Simulation summary

Calculations on a neutral Al vacancy (site 2 of 4) in GaAl2N3 (P3m1) (48-atom cell, from the pure elements) with PBEsol (remark: doubtful: it includes the strain energy of another functional's geometry) yield a formation energy of 9.22 eV.
With GW (G0W0@PBE), we obtain for rhombohedral germanium(II) selenide (remark: doubtful) a calculated band gap of 0.17 eV. In the lab, GeSe (orthorhombic, Pnma) shows a band gap of 1.16 eV.
Calculations on a substitutional As impurity at the Te site (next to 3 Au and 1 In) in AuInTe2 (R3m) (1 in every 14 substituted) with PBEsol (remark: doubtful) yield a density of states within about 0.4 eV of the Fermi level of 0.190 states/eV per atom.
With PBEsol, we obtain for the (11-20) surface of MnZnTe2 (R3m) (6.5 Å film) (remark: not the ground state) an ionization energy of 4.61 eV.
With optB88-vdW, we obtain for a (110) slab of bcc elemental chromium (thickness t = 10.0 Å) (remark: doubtful: it includes the strain energy of another functional's geometry) a surface energy of 3.42 J/m². Experimentally, Cr (Im-3m) has a mean surface energy of 2.3 J/m² (at the melting point).
With PBE, we obtain for the (10-10) surface of In3AlGa2N6 (P31m) (5.1 Å film) a mean distance to the nearest neighbour of 1.945 Å, a distance between the film's outermost nuclei of 3.667 Å and a shortest distance between two atoms of 1.867 Å.
With optB88-vdW, we obtain for a (11-20) slab of Cd2SeTe (P3m1) (thickness t = 9.1 Å) (remark: doubtful: it includes the strain energy of another functional's geometry) a surface energy of 0.31 J/m².
Calculations on a neutral Ag vacancy in AgReO4 (I41/a) (24-atom cell) with PBEsol yield a net spin moment of the cell of 0.999 μB and a largest spin moment on one atom of 0.203 μB.
With PET-OMAD-S (machine-learned potential), we obtain for a (010) slab of PtPdSi2 (Pmc21) (thickness t = 18.0 Å) a surface energy of 2.12 J/m².
Calculations on a two-dimensional (2D) nanosheet of CdMnCl4 (P2/m) (1L) with HSE06 yield a largest spin moment on one atom of 4.579 μB.
Calculations on Mg3CdO4 (P-43m) with RPBE yield a transverse speed of sound in a polycrystal of 2.996 km/s and an elastic Debye temperature of 416.2 K.
With r²SCAN, we obtain for ScInAlN3 (P3m1) a volume of 10.8 Å³ per atom.
With LDA, we obtain for the (0001) surface of beta-Si3N4 (P63/m) (7.3 Å film) (remark: doubtful: it includes the strain energy of another functional's geometry) a surface energy of 3.10 J/m². In experiments on Si3N4 (phase not stated), the mean surface energy is 1.8 J/m² (powder, clean, not oxidised).
With PBE, we obtain for a (001) slab of CrB-type ZrNi (thickness t = 10.1 Å) a density of states within about 0.2 eV of the Fermi level of 0.850 states/eV per atom.
With PBE, we obtain for Ga2AsSb (Pmc21) a lattice constant a of 4.223 Å, a lattice constant b of 7.301 Å, a lattice constant c of 6.950 Å, a density of 5.210 g/cm³, a mean distance to the nearest neighbour of 2.543 Å and a shortest distance between two atoms of 2.494 Å.
Calculations on NbTi3O8 (P2/m) with GFN1-xTB (tight binding) yield a density of states within about 0.4 eV of the Fermi level of 0.331 states/eV per atom.
Calculations on a neutral vacant F site (6-fold site) in Li6MgF8 (Fm-3m) (simulation box of 30 atoms) with PBEsol yield a net spin moment of the cell of 1 μB and a largest spin moment on one atom of 0.017 μB.
With optB88-vdW, we obtain for a two-dimensional (2D) nanosheet of 2H-niobium(IV) sulfide (P63/mmc) (4L) a density of states within about 0.2 eV of the Fermi level of 0.913 states/eV per atom.
Calculations on a two-dimensional (2D) nanosheet of HfPtS4 (P2/m) (3L) with PBEsol yield a calculated band gap of 0.74 eV.
With PBEsol, we obtain for MnP-type platinum monosilicide a lattice constant a of 5.589 Å, a lattice constant b of 3.601 Å, a lattice constant c of 5.942 Å, a density of 12.39 g/cm³, a mean distance to the nearest neighbour of 2.427 Å and a shortest distance between two atoms of 2.427 Å. In the lab, PtSi (Pnma) shows a = 5.93 Å (oP8, on the paper's own axes) and a density of 12.4 g/cm³ (orthorhombic, 298 K).
Calculations on a (11-20) slab of anti-NiAs-type niobium(III) nitride (thickness t = 8.9 Å) with PBEsol yield a work function of 3.95 eV. In experiments on NbN (phase not stated), the work function is 3.92 eV.
Calculations on Br substituting for S in 2H-MoS2 (P63/mmc) (under +0.75% of biaxial strain in the (0001) plane, 1 in 16) with PBE+D3(BJ) yield a calculated widest gap near the Fermi level of 0.443 eV and a calculated gap between filled and empty levels of 0.000 eV.
With PBEsol, we obtain for a (010) slab of Ru2PAs (Pmn21) (thickness t = 11.2 Å) a surface energy of 2.11 J/m².
With LDA, we obtain for a (010) slab of SnGeSb2Te5 (Cm) (thickness t = 12.4 Å) (remark: doubtful: it includes the strain energy of another functional's geometry) a surface energy of 0.33 J/m².